| Crystal | Case | Theory | Remark | Energy of reaction for ligand uptake [eV] |
|---|---|---|---|---|
| fluorinated α-Al2O3(0001), with 15.3 F per nm² | reaction AlBr2* + F* + HBr(g) → AlBr3* + HF(g) at a top Al atom (originally bonded to 3 O and 3 F), 1.37 nm² cell | HSE06-D3(BJ)//r2SCAN+rVV10 | not checked against measurements; a state may be metastable | 1.13 |
| am-HfO2 with 6.7 F per nm² of surface | reaction Hf(CH3)* + F* + Al(CH3)3(g) → Hf(CH3)2* + AlF(CH3)2(g) at a top Hf atom (originally bonded to 5 F and 1 O), 1.19 nm² cell | ωB97M-V//r2SCAN+rVV10 | not checked against measurements; a state may be metastable; one patch of a glass that a learned potential made; the surface is metastable, as it has a lower form | 0.57 |
| surface site with coordination number 5 on α-AlF3(01-12) | reaction AlI2* + F* + SiI4(g) → AlI3* + SiFI3(g) at a top Al atom (originally bonded to 5 F), 1.92 nm² cell | rev-vdW-DF2//r2SCAN+rVV10 | not checked against measurements; a state may be metastable | 0.88 |